Calculated properties

Crystal; Symmetry; Case; Theory; Remark; A_iso(⁶⁹Ga) [MHz]; Dipolar hyperfine coupling T(⁶⁹Ga) (A∥ = A_iso + 2T) [MHz]
wurtzite GaN; P63mc; vacancy of Ga, charge -2, spin 1/2, about Cs symmetry, nucleus: Ga with 4 N at 1.85 to 1.98 Å, 3.86 Å from the atom with the most spin, mean of 2 alike; HSE06; the isotropic part lacks core polarization; -4.45; 0.29